Simulation summary

AgZnInSe3 (silver zinc indium selenide) [Cm, monoclinic] was studied in DFT-r2SCAN, where its net magnetic moment μ equals 0.00 μB/atom. Within r2SCAN+rVV10, BiIn3S6 (bismuth indium sulfide) [P21/m, monoclinic] is found to have a net magnetic moment μ of 0.00 μB/atom. Within DFT-r2SCAN, Lu3Co11B4 (lutetium cobalt boride) [P6/mmm, hexagonal] (remark: the magnetic order is undecided) is found to have a net magnetic moment μ of 0.59 μB/atom. S3SbSc [R-3m, rhombohedral] was studied in r2SCAN+D4, where its net magnetic moment μ equals 0.00 μB/atom. La5Ge3 [P63/mcm] was studied in DFT-PBEsol, where its net magnetic moment μ equals 0.00 μB/atom. Within r2SCAN+rVV10, AgZn2F5 (silver zinc fluoride) [Cmcm, orthorhombic] is found to have a net magnetic moment μ of 0.00 μB/atom. Within DFT-r2SCAN, TiV3Al2C2 (titanium vanadium aluminum carbide) [P3m1, trigonal] is found to have a net magnetic moment μ of 0.00 μB/atom. CCl2F2 [Fdd2, orthorhombic] was studied in r2SCAN+rVV10, where its net magnetic moment μ equals 0.00 μB/atom.